DFT results

Formula	Symmetry	Theory	Ordinary index no at 589 nm (E ⊥ c)	c-axis refractive index at 589 nm
TiP2H8Br6	P-3m1	r²SCAN+rVV10 shifted to the HSE06 gap	2.25	2.23